Simulation summary

1. SrAg2Au10 [Fmmm, no. 69]: r²SCAN heat of formation -0.21 eV per atom
2. SrLaAgIn [F-43m, no. 216]: r²SCAN heat of formation -0.42 eV per atom
3. Sr3Cu2Al9 [Immm, no. 71]: r²SCAN heat of formation -0.22 eV per atom
4. C [P63/mmc, no. 194]: r2SCAN+rVV10 heat of formation 0.00 eV per atom; vs measured: C (diamond, Fd-3m): formation enthalpy 1.9 kJ/mol (from graphite)